First-principles data

Compound, Theory, Specific resistance [fΩ m²]
Cu Σ11(113) grain boundary with C at interstitial site 2, "r2SCAN (CP2K, on a learned potential's structure, transmission mesh ang: 130)", 0.8
(10-12) grain boundary in Ru with a vacancy at the tight site, "LDA (SIESTA, on a learned potential's structure, single-ζ)", 0.445
"S-doped Σ5(310) boundary of copper (dopant replacing the host atom at the compressed site, vacancy at the expanded site)", "LDA (CP2K, on a learned potential's structure)", 0.967
"Σ13(320) grain boundary in copper with interstitial carbon at site 1, interstitial oxygen at site 3 and another carbon atom replacing the host atom at the roomy site", "r2SCAN (CP2K, on a learned potential's structure)", 1.684
a Σ27(115) grain boundary in Rh with B in hole 1, "r2SCAN (CP2K, on a learned potential's structure, mesh ang: 28, transmission mesh ang: 130)", 0.422
Σ9(221) grain boundary in Co with S at interstitial site 1 and F at the tight substitutional site in a 2-fold supercell, "r2SCAN (our DFT code, mesh ang: 32, transmission mesh ang: 130)", 1.088
Mo Σ9(114) GB (model 2) with an interstitial S atom at position 3, "LDA (CP2K, on a learned potential's structure)", 1.195
a Σ5(210) grain boundary in Cu, "LDA (SIESTA, on a learned potential's structure, basis: double-ζ polarised, transmission mesh ang: 130)", 0.145
second configuration of the Σ9(221) grain boundary in molybdenum, "r2SCAN (our DFT code, on a learned potential's structure)", 0.943
W Σ11(332) grain boundary with F at interstitial site 1, "r2SCAN (CP2K, on a learned potential's structure, mesh ang: 28, transmission mesh ang: 130)", 1.565
a Σ17(530) grain boundary in Mo with S in hole 1 and O in hole 3, "r2SCAN (our DFT code, on a learned potential's structure)", 1.281
second variant of the Σ17(530) grain boundary in copper with oxygen occupying interstice 1, "r2SCAN (our DFT code, on a learned potential's structure)", 0.502
a (10-13) grain boundary in Ru with S in hole 1 and O in hole 3, "LDA (CP2K, on a learned potential's structure)", 0.694
a Σ11(113) grain boundary in Rh with C in hole 1, "LDA (SIESTA, on a learned potential's structure, basis: double-ζ polarised, mesh ang: 28, transmission mesh ang: 130)", 0.433
Ru (10-12) grain boundary with C at interstitial site 1, "LDA (CP2K, on a learned potential's structure)", 0.683
"Mo Σ3(111) GB + C (interstitial, site 1)", "r2SCAN (our DFT code, on a learned potential's structure)", 1.145
Mo Σ3(111) grain boundary with O substituted at the loose site, "r2SCAN (our DFT code, on a learned potential's structure, transmission mesh ang: 130)", 0.895
Σ3(112) grain boundary in W with H at interstitial site 1 and N at interstitial site 3, "LDA (CP2K, on a learned potential's structure)", 1.742
"(11-23) ruthenium grain boundary with interstitial carbon at site 1, interstitial sulfur at site 2, the host atom at the large-volume site removed and the one at the small-volume site replaced by carbon", "r2SCAN (CP2K, on a learned potential's structure)", 0.84
Σ13(510) grain boundary in W with B at interstitial site 1 and Si at the roomy substitutional site, "LDA (SIESTA, on a learned potential's structure, single-ζ, mesh ang: 28, transmission mesh ang: 130)", 1.205
"Mo Σ5(310) GB with interstitial O (site 3) and with C and O substituting for Mo at the large- and small-volume sites, respectively", "r2SCAN (CP2K, on a learned potential's structure, mesh ang: 28, transmission mesh ang: 130)", 2.373
a Σ3(112) grain boundary in Ir with F in hole 1, "r2SCAN (CP2K, on a learned potential's structure, mesh ang: 45, transmission mesh ang: 260)", 0.767
Σ13(510) boundary in tungsten decorated with boron at interstitial void 1, "r2SCAN (CP2K, on a learned potential's structure, mesh ang: 28, transmission mesh ang: 130)", 1.028
a (11-23) grain boundary in Ru with S for its tight atom, "r2SCAN (CP2K, on a learned potential's structure, mesh ang: 28, transmission mesh ang: 130)", 0.895